Q: What does r2SCAN+U give for the sodium iron rhodium oxide NaFe₂Rh₃O₈ (P4₃32, no. 212)?
A: The formation energy is -1.33 eV per atom.

Task: estimate the r2SCAN result for the Ir-Pt compound IrPt (R-3m, no. 166).
Answer: formation energy 0.03 eV per atom

Q: What does r2SCAN+rVV10 give for BaGeSe2 (P1)?
A: The formation energy is -1.28 eV per atom.

Q: What does r2SCAN+U give for the cesium manganese gallium fluoride CsMnGaF₇ (C2, no. 5)?
A: The formation energy is -2.93 eV per atom.

Q: What does r2SCAN give for the Zr-Nb compound ZrNb₄ (I4/m, no. 87)?
A: The formation energy is 0.05 eV per atom.

Q: What does r2SCAN give for HgSiSe₃ (C222₁, no. 20)?
A: The formation energy is -0.40 eV per atom.

Q: What does r2SCAN+rVV10 give for the calcium lead selenide Ca₃PbSe₄ (Pm-3m, no. 221)?
A: The formation energy is -1.91 eV per atom.

Task: estimate the r2SCAN result for the yttrium ruthenium beryllium boride YRuBe₂B₂ (Pbam, no. 55).
Answer: formation energy -0.37 eV per atom

Task: estimate the r2SCAN+rVV10 result for the cesium mercury gallium selenide CsHgGaSe₃ (C2/c, no. 15).
Answer: formation energy -0.85 eV per atom

Q: What does r2SCAN give for the lithium scandium nickel silicide LiScNiSi (F-43m, no. 216)?
A: The formation energy is -0.66 eV per atom.

Q: What does r2SCAN give for the Pt-Ag compound PtAg₃ (Pm-3m, no. 221)?
A: The formation energy is -0.02 eV per atom.

Q: What does r2SCAN give for the Sc-Ti compound ScTi₃ (P6₃/mmc, no. 194)?
A: The formation energy is 0.07 eV per atom.